NbMoW$_6$ in Pmmm, orthorhombic, superlattice with 1/1 periodicity by DFT-r2SCAN -> Mo–neighbour distance averaged over the 8 closest atoms 2.747 angstrom